Calculated properties

Formula  Space group  Case  Functional  Remark  Work function [eV]
YbTe  -  (001) film, ~12 Å thick  PBEsol  -  3.20
In$_2$GaNSb$_2$  No. 119  (1 0 0) slab, 8.2 Å slab  PBE+D3  -  3.99
Mo$_2$SiGe  -  (100) film, thickness ~10 Å, W replacing the outermost Mo atoms  r²SCAN  -  4.41
NiFe  P-6m2  (11-20) surface, 4.9 Å film  r²SCAN  -  4.23
V3S4  P63/m  (0001) surface, 6.4 Å film  r²SCAN  doubtful  4.83
IrSi$_2$  -  (111) film, thickness ~10 Å, Ge replacing the outermost Si atoms  BLYP  doubtful  4.13
Cu  -  (001) film, ~7 Å thick  PBE  -  4.51
TiIrSi2  P21/m  (001) surface, 18.1 Å film  r²SCAN  -  4.99